gaseous Rh(PH3), name: (phosphine)rhodium by ωB97M-V//ωB97X-D3(BJ) → Rh 4d character of the orbital vacated on vertical ionization 63 %, Rh 5s character of the orbital vacated on vertical ionization 22 %, P 3p character of the orbital vacated on vertical ionization 12 %, r_rms (ionized orbital, vertical ionization) 1.5 Å
aqueous conversion of [Mg(C3H2O4)(H2O)4] (octahedral, singlet, ligand bound by 2 carboxyl O) to [Mg(C3H2O4)(H2O)3] (trigonal bipyramidal, singlet, ligand bound by 2 carboxyl O), balanced by liquid water; ligand, in any protonation state: malonate by r2SCAN-D4/SMD//B3LYP-D4 with no outer waters (remark: not checked against measurements) → ΔG° at 25 °C 11.3 kJ/mol